Calculated properties

compound, symmetry, case, lab value, theory, remark, result
pyrochlore La₂Sn₂O₇, -, "Br-on-O substitution (next to 4 La), 1 in 28", "undoped La2Sn2O7 (pyrochlore, Fd-3m): band gap 4.3 eV", DFT (PBEsol), -, computed width of the largest electronic gap close to E_F 2.382 eV; computed gap between the highest occupied and lowest unoccupied levels 0.000 eV
Pb₄SnSTe₄, Cm, -, -, optB86b-vdW, -, computed width of the largest electronic gap close to E_F 0.496 eV; computed gap between the highest occupied and lowest unoccupied levels 0.496 eV
CoO8Cl2, -, "Br substituting for Cl in a sheet, 1 in 6", -, DFT (PBEsol), doubtful, computed width of the largest electronic gap close to E_F 0.515 eV
majindeite (Mg₂Mo₃O₈), -, "Cd-on-Mo substitution, 1 in 6", -, r2SCAN0, doubtful: this method may have relaxed the cell to another structure than the given one, computed width of the largest electronic gap close to E_F 2.612 eV; computed gap between the highest occupied and lowest unoccupied levels 2.612 eV
LiInRh₄O₈, F-43m, -, -, HSE06 hybrid DFT, -, computed width of the largest electronic gap close to E_F 2.354 eV; computed gap between the highest occupied and lowest unoccupied levels 2.354 eV
KCrS₂, R3m, "Pt-on-Cr substitution, 1 in 7", -, r2SCAN meta-GGA, -, computed width of the largest electronic gap close to E_F 1.477 eV; computed gap between the highest occupied and lowest unoccupied levels 0.000 eV
InAl₂N₂P, Cm, "neutral N vacancy (site 3 of 4), 36-atom cell", -, HSE06 hybrid DFT, -, computed width of the largest electronic gap close to E_F 1.082 eV; computed gap between the highest occupied and lowest unoccupied levels 0.000 eV
WMo₃Se₆Te₂, Cm, "Bi-on-Se substitution (site 1 of 3), 1 in 12", -, HSE06 hybrid DFT, -, computed width of the largest electronic gap close to E_F 1.039 eV; computed gap between the highest occupied and lowest unoccupied levels 0.000 eV